Computed values

MnAuZn2 (I-4m2), (100) surface, 6.0 Å film
functional: HSE06
density of states within about 0.2 eV of the Fermi level: 0.305 states/eV per atom
largest spin moment on one atom: 4.591 μB

(100)-oriented perovskite cadmium metastannate surface, 11.2 Å thin film
functional: LDA
remark: doubtful: it includes the strain energy of another functional's geometry
surface energy: 1.40 J/m2